MgTiIrRh intermetallic (space group F-43m) was studied in GGA-PBEsol (remark: doubtful), where its phonon-limited resistivity at 300 K equals 11.4 μΩ cm.

Within GGA-PBEsol, Hf₃N (hafnium nitride) (space group R-3c) is found to have a phonon-limited resistivity at 300 K of 59.9 μΩ cm.

BaAg₂PtAu intermetallic (space group I4mm) was studied in r²SCAN, where its phonon-limited resistivity at 300 K equals 14.6 μΩ cm.

NbZr₃CN₃ (space group Pmm2) was studied in GGA-PBEsol, where its phonon-limited resistivity at 300 K equals 25.0 μΩ cm.

Within GGA-PBEsol, WTa₂Mo₃ intermetallic (space group Cmm2) is found to have a phonon-limited resistivity at 300 K of 6.9 μΩ cm.

Sr₂P (strontium phosphide) (space group Pnnm) was studied in GGA-PBEsol (remark: doubtful), where its phonon-limited resistivity at 300 K equals 182.2 μΩ cm.

Within GGA-PBEsol, La₂Cu₂I (lanthanum copper iodide) (space group P-6m2) is found to have a phonon-limited resistivity at 300 K of 83.8 μΩ cm.

Within GGA-PBEsol, ScPt₂Al intermetallic (space group P6₃/mmc) is found to have a phonon-limited resistivity at 300 K of 24.3 μΩ cm.

Within GGA-PBEsol, Zr₄InN₂S (space group P-6m2) (in the unit cell of Zr₄InC₂S) is found to have a phonon-limited resistivity at 300 K of 33.5 μΩ cm.

Within r²SCAN, Ca2Pd2Li (space group Immm) is found to have a phonon-limited resistivity at 300 K of 6.7 μΩ cm.

Zn2Pt5Cu (space group I4/mmm) (on the lattice of Mg2Pt5Cu) was studied in GGA-PBEsol, where its phonon-limited resistivity at 300 K equals 12.2 μΩ cm.

Zr₂PdAg₃In₂ intermetallic (space group P-4m2) was studied in GGA-PBEsol, where its phonon-limited resistivity at 300 K equals 25.7 μΩ cm.

Within r²SCAN, ScHf5 (space group P-62m) is found to have a phonon-limited resistivity at 300 K of 37.5 μΩ cm.

Within r²SCAN, Li₃O (lithium oxide) (space group P-31m) (remark: doubtful) is found to have a phonon-limited resistivity at 300 K of 40.9 μΩ cm.

YPdAlSi₂ (yttrium palladium aluminum silicide) (space group I-4m2) was studied in r²SCAN, where its phonon-limited resistivity at 300 K equals 43.7 μΩ cm.

Within r²SCAN, Hf₂InN (hafnium indium nitride) (space group R-3m) is found to have a phonon-limited resistivity at 300 K of 24.0 μΩ cm.

Within r²SCAN, ScNb₂Al₄ intermetallic (space group I4/mmm) (in the unit cell of ScW₂Al₄) is found to have a phonon-limited resistivity at 300 K of 19.0 μΩ cm.

Mg2RuZn (space group Imm2) was studied in GGA-PBEsol, where its phonon-limited resistivity at 300 K equals 20.1 μΩ cm.

Y₃Si₂ (yttrium silicide) (space group P4/mbm) (in the unit cell of Sc₃Si₂) was studied in GGA-PBEsol, where its phonon-limited resistivity at 300 K equals 89.1 μΩ cm.

Within GGA-PBEsol, MgScAuPt intermetallic (space group P4mm) is found to have a phonon-limited resistivity at 300 K of 15.0 μΩ cm.

La2CuSiAl6 (space group P4mm) was studied in GGA-PBEsol, where its phonon-limited resistivity at 300 K equals 37.4 μΩ cm.

Within r²SCAN, Mg₄GaSn intermetallic (space group P4/mmm) is found to have a phonon-limited resistivity at 300 K of 16.0 μΩ cm.

MoPdZn₂ intermetallic (space group P4/mmm) (in the unit cell of NbPdZn₂) was studied in GGA-PBEsol (remark: doubtful: it relaxed to a cell whose proportions differ from the given one's by over 8%), where its phonon-limited resistivity at 300 K equals 22.4 μΩ cm.

LaYIr2B2N2 (space group P4mm) was studied in GGA-PBEsol, where its phonon-limited resistivity at 300 K equals 32.6 μΩ cm.

Nb₃Pd intermetallic (space group Pm-3n) was studied in r²SCAN (remark: doubtful), where its phonon-limited resistivity at 300 K equals 211.3 μΩ cm.

MoVN (molybdenum vanadium nitride) (space group P3m1) (in the unit cell of TiVN) was studied in r²SCAN, where its phonon-limited resistivity at 300 K equals 25.5 μΩ cm.

Within r²SCAN, Sc3Ir2Cu (space group P4/mmm) is found to have a phonon-limited resistivity at 300 K of 12.6 μΩ cm.

Within GGA-PBEsol, RuMo₅Al₂ intermetallic (space group P-4m2) is found to have a phonon-limited resistivity at 300 K of 19.8 μΩ cm.

Zr₆AgP₂ (zirconium silver phosphide) (space group P-62m) was studied in GGA-PBEsol, where its phonon-limited resistivity at 300 K equals 75.0 μΩ cm.

Within r²SCAN, Sc₂CuSi₂ (scandium copper silicide) (space group P4/mbm) is found to have a phonon-limited resistivity at 300 K of 34.5 μΩ cm.

Hf₄GeC₂P (space group P-6m2) was studied in GGA-PBEsol, where its phonon-limited resistivity at 300 K equals 25.8 μΩ cm.

Within GGA-PBEsol, ZrNi₅As (zirconium nickel arsenide) (space group P4/mmm) is found to have a phonon-limited resistivity at 300 K of 35.9 μΩ cm.